Computed values

According to DFT-r2SCAN, the V_Ge⁰ defect in monoclinic Ag2In2GeSe6 [#9] (pure-element reservoirs, 44-atom supercell) has a formation energy E_f of 2.62 eV.